CsRb4AgO2Te (space group P4/mmm, no. 123) / r2SCAN+D4 / ε(0) 7.6